Computed values

Calculations on Cr1 Cu1 F6 Sr1 (P21) with r²SCAN+U yield a formation energy of -3.05 eV per atom.